Simulation summary

r²SCAN+rVV10 gives the reaction Rh(HCOO)* + HCOOH(g) → Rh(HCOO)2* + 0.5 H2(g) at the added Rh atom (originally bonded to 3 Rh) on Rh(111) surface with an adatom (1.55 nm² cell) (remark: not checked against measurements; its electronic state is in doubt; r2SCAN+rVV10's magnetism here may be an artefact) a ligand uptake energy (negative = exothermic) of -1.04 eV. HSE06-D3(BJ)//r²SCAN+rVV10 predicts that the reaction ZnCl2* + pyridine(g) → ZnCl2(py)* (py = pyridine) at a top Zn atom (originally bonded to 3 O) on bare wz-ZnO(10-10) (1.34 nm² cell) (remark: not checked against measurements; a state may be metastable) has a ligand uptake energy (negative = exothermic) of -1.32 eV. HSE06-D3(BJ)//r²SCAN+rVV10 predicts that the reaction Hf* + F* + iPrOH(g) → Hf(OiPr)* + HF(g) at a top Hf atom (originally bonded to 6 F) on HfF4(100) (1.52 nm² cell) (remark: not checked against measurements) has a ligand uptake energy (negative = exothermic) of -0.24 eV. ωB97M-V//r²SCAN+rVV10 gives the reaction In* + F* + H2(g) → InH* + HF(g) at a top In atom (originally bonded to 6 F) on (01-12) InF₃ surface (1.17 nm² cell) (remark: not checked against measurements; a state may be metastable) a ligand uptake energy (negative = exothermic) of 1.27 eV. rev-vdW-DF2//r²SCAN+rVV10 predicts that the reaction Ga* + F* + Al(CH3)3(g) → Ga(CH3)* + AlF(CH3)2(g) at a top Ga atom (originally bonded to 6 F) on GaF3(01-12) at its sixfold site (2.01 nm² cell) (remark: not checked against measurements; a state may be metastable) has a ligand uptake energy (negative = exothermic) of -1.43 eV. RPBE//r²SCAN+rVV10 predicts that the reaction Zn(C2H5)* + F* + Zn(C2H5)2(g) → Zn(C2H5)2* + ZnF(C2H5)(g) at a top Zn atom (originally bonded to 5 F) on ZnF2(110) (1.65 nm² cell) (remark: not checked against measurements; a state may be metastable) has a ligand uptake energy (negative = exothermic) of 0.72 eV. ωB97M-V//r²SCAN+rVV10 gives the reaction Al(HCOO)* + F* + HCOOH(g) → Al(HCOO)2* + HF(g) at the added Al atom (originally bonded to 5 F) on α-AlF₃(01-12) with an added AlF₃ monomer (1.92 nm² cell) (remark: not checked against measurements; a state may be metastable) a ligand uptake energy (negative = exothermic) of -0.88 eV. rev-vdW-DF2//r²SCAN+rVV10 predicts that the reaction Hf(acac)3* + F* + Sn(acac)2(g) → Hf(acac)4* + SnF(acac)(g) at a top Hf atom (originally bonded to already come out onto the surface, 6.3 Å from its site, and has 6 F) on fluorinated monoclinic HfO2(-111), with 18.3 F per nm² (in a rebuilt form of the surface, 1.31 nm² cell) (remark: not checked against measurements; a state may be metastable; crowded by its periodic images; the surface has many rebuilt forms, and lower ones may exist; the surface is metastable, as it has a lower form) has a ligand uptake energy (negative = exothermic) of 0.53 eV. rev-vdW-DF2//r²SCAN+rVV10 gives the reaction CoCl2* + NH3(g) → CoCl2(NH3)* at the added Co atom (originally bonded to 3 Co) on Co(0001) with an adatom (1.31 nm² cell) (remark: not checked against measurements; a state may be metastable) a ligand uptake energy (negative = exothermic) of -0.97 eV. HSE06-D3(BJ)//r²SCAN+rVV10 predicts that the reaction Y* + Hhfac(g) → Y(hfac)* + H* (on O) at a top Y atom (originally bonded to 5 O) on bare bixbyite Y₂O₃(111) surface (1.94 nm² cell) (remark: not checked against measurements; a state may be metastable) has a ligand uptake energy (negative = exothermic) of -3.53 eV. r²SCAN+rVV10 predicts that the reaction LaH2* + F* + H2(g) → LaH3* + HF(g) at a top La atom (originally bonded to 9 F) on (0001) LaF₃ surface (1.33 nm² cell) (remark: not checked against measurements) has a ligand uptake energy (negative = exothermic) of 2.42 eV. rev-vdW-DF2//r²SCAN+rVV10 predicts that the reaction Hf* + F* + CH4(g) → Hf(CH3)* + HF(g) at a top Hf atom (originally bonded to already come out onto the surface, 6.3 Å from its site, and has 6 F) on F-terminated m-HfO₂(-111) (18.3 F nm⁻²) (in a rebuilt form of the surface, 1.31 nm² cell) (remark: not checked against measurements; the surface has many rebuilt forms, and lower ones may exist; the surface is metastable, as it has a lower form) has a ligand uptake energy (negative = exothermic) of 2.33 eV. RPBE//r²SCAN+rVV10 gives the reaction Si* + F* + SiCl4(g) → SiCl* + SiFCl3(g) at a top Si atom (originally bonded to 3 O and 1 F) on α-cristobalite SiO2(101) with 4.9 F per nm² (1.63 nm² cell) (remark: not checked against measurements) a ligand uptake energy (negative = exothermic) of 0.06 eV. r²SCAN+rVV10 gives the reaction Zr* + F* + HNMe2(g) → Zr(NMe2)* + HF(g) at a top Zr atom (originally bonded to 6 F) on (-111) crystal plane of beta-phase ZrF₄, as a surface (1.80 nm² cell) (remark: not checked against measurements) a ligand uptake energy (negative = exothermic) of 0.79 eV. rev-vdW-DF2//r²SCAN+rVV10 gives the reaction Al(OCH3)2* + F* + Si(CH3)3(OCH3)(g) → Al(OCH3)3* + SiF(CH3)3(g) at a top Al atom (originally bonded to 2 O and 2 F) on non-crystalline Al₂O₃ with 7.2 F atoms per square nanometre (1.11 nm² cell) (remark: not checked against measurements; a state may be metastable; one patch of a glass that a learned potential made; the surface is metastable, as it has a lower form) a ligand uptake energy (negative = exothermic) of 0.33 eV. rev-vdW-DF2//r²SCAN+rVV10 predicts that the reaction Ir(HCOO)* + HCOOH(g) → Ir(HCOO)2* + 0.5 H2(g) at the added Ir atom (originally bonded to 3 Ir) on Ir(111) surface with an adatom (1.59 nm² cell) (remark: not checked against measurements) has a ligand uptake energy (negative = exothermic) of -0.97 eV. RPBE//r²SCAN+rVV10 predicts that the reaction Cu* + HCOOH(g) → Cu(HCOO)* + H* (on O) at a top Cu atom (originally bonded to 1 O) on adsorbate-free Cu₂O(111) (1.24 nm² cell) (remark: not checked against measurements) has a ligand uptake energy (negative = exothermic) of -0.81 eV. ωB97M-V//r²SCAN+rVV10 gives the reaction Sc* + F* + HBr(g) → ScBr* + HF(g) at a top Sc atom (originally bonded to 5 F) on 5-coordinated surface site of ScF₃ (100) (1.62 nm² cell) (remark: not checked against measurements) a ligand uptake energy (negative = exothermic) of -0.09 eV. HSE06-D3(BJ)//r²SCAN+rVV10 gives the reaction Ti(HCOO)2* + HCOOH(g) → Ti(HCOO)3* + H* (on O) at a top Ti atom (originally bonded to 5 O) on (110) face of rutile TiO₂ without adsorbates (1.15 nm² cell) (remark: not checked against measurements; a state may be metastable; sensitive to the slab's thickness) a ligand uptake energy (negative = exothermic) of -0.67 eV. HSE06-D3(BJ)//r²SCAN+rVV10 gives the reaction Mg* + iPrOH(g) → Mg(OiPr)* + H* (on O) at a top Mg atom (originally bonded to 5 O) on adsorbate-free MgO(100) (1.41 nm² cell) (remark: not checked against measurements; a state may be metastable) a ligand uptake energy (negative = exothermic) of 0.27 eV. ωB97M-V//r²SCAN+rVV10 gives the reaction HfI* + F* + SiI4(g) → HfI2* + SiFI3(g) at a top Hf atom (originally bonded to 6 F) on (100) HfF₄ surface (1.52 nm² cell) (remark: not checked against measurements; a state may be metastable) a ligand uptake energy (negative = exothermic) of -0.18 eV. r²SCAN+rVV10 gives the reaction Mn(CO)* + CO(g) → Mn(CO)2* at a top Mn atom (originally bonded to 5 Cl) on (10-14) MnCl₂ surface (1.58 nm² cell) (remark: not checked against measurements; a state may be metastable) a ligand uptake energy (negative = exothermic) of 0.22 eV. rev-vdW-DF2//r²SCAN+rVV10 predicts that the reaction Ga* + F* + Hacac(g) → Ga(acac)* + HF(g) at a top Ga atom (originally bonded to 3 F and 2 O) on fluorinated β-Ga2O3(010), with 11.6 F per nm² (1.37 nm² cell) (remark: not checked against measurements; the surface is metastable, as it has a lower form) has a ligand uptake energy (negative = exothermic) of -0.87 eV. HSE06-D3(BJ)//r²SCAN+rVV10 gives the reaction Sn* + Htfac(g) → Sn(tfac)* + H* (on O) (tfac = trifluoroacetylacetonate) at a top Sn atom (originally bonded to 5 O) on (110) face of rutile SnO₂ without adsorbates (1.29 nm² cell) (remark: not checked against measurements; sensitive to the slab's thickness) a ligand uptake energy (negative = exothermic) of -3.07 eV. HSE06-D3(BJ)//r²SCAN+rVV10 predicts that the reaction Al* + F* + CH4(g) → Al(CH3)* + HF(g) at a top Al atom (originally bonded to 4 F and 2 O) on amorphous AlOF (in a rebuilt form of the surface, 1.39 nm² cell) (remark: not checked against measurements; one site of one small amorphous model) has a ligand uptake energy (negative = exothermic) of 2.01 eV. HSE06-D3(BJ)//r²SCAN+rVV10 predicts that the reaction In* + iPrOH(g) → In(OiPr)* + H* (on O) at a top In atom (originally bonded to 5 O) on bare bixbyite In2O3(111) (1.78 nm² cell) (remark: not checked against measurements; a state may be metastable) has a ligand uptake energy (negative = exothermic) of -0.83 eV. r²SCAN+rVV10 predicts that the reaction Mg* + Cl* + H(Me2amd)(g) → Mg(Me2amd)* + HCl(g) (Me2amd = N,N'-dimethylacetamidinate) at a top Mg atom (originally bonded to 5 Cl) on MgCl2(10-14) (1.56 nm² cell) (remark: not checked against measurements) has a ligand uptake energy (negative = exothermic) of 0.41 eV. HSE06-D3(BJ)//r²SCAN+rVV10 predicts that the reaction La* + Cl* + CH3COOH(g) → La(CH3COO)* + HCl(g) at a top La atom (originally bonded to 8 Cl) on LaCl3(10-10) (1.96 nm² cell) (remark: not checked against measurements) has a ligand uptake energy (negative = exothermic) of -0.36 eV. r²SCAN+rVV10 gives the reaction Cu* + CNCH3(g) → Cu(CNCH3)* at a top Cu atom (originally bonded to 3 Cl) on (110) CuCl surface (1.60 nm² cell) (remark: not checked against measurements; the whole slab distorted, so it may not be the real surface) a ligand uptake energy (negative = exothermic) of -1.51 eV. rev-vdW-DF2//r²SCAN+rVV10 gives the reaction Co* + TMEDA(g) → Co(TMEDA)* (TMEDA = tetramethylethylenediamine) at a top Co atom (originally bonded to 5 Cl) on (10-14) CoCl₂ surface (1.49 nm² cell) (remark: not checked against measurements) a ligand uptake energy (negative = exothermic) of -1.42 eV. ωB97M-V//r²SCAN+rVV10 gives the reaction AlCl2* + F* + SiCl4(g) → AlCl3* + SiFCl3(g) at a top Al atom (originally bonded to 3 N and 3 F) on AlN(0001), with three F for every four top Al atoms (1.33 nm² cell) (remark: not checked against measurements; the polar slab has an unscreened field) a ligand uptake energy (negative = exothermic) of -0.54 eV. RPBE//r²SCAN+rVV10 predicts that the reaction Cu(CH3CN)* + CH3CN(g) → Cu(CH3CN)2* at a top Cu atom (originally bonded to 4 Cl) on (001) CuCl₂ surface (1.67 nm² cell) (remark: not checked against measurements; a lower magnetic state may exist; a state may be metastable; another spin state is close in energy; includes a change of distant moments; its electronic state is in doubt) has a ligand uptake energy (negative = exothermic) of 0.18 eV.